DFT-r2SCAN run on rhombohedral AlF₁₂K₂Zn₃ in R3̄m finished: electrons per atom (filled shells, F 2p) = 5.7, band centre from the Fermi level (filled shells, F 2p) = -2.50 eV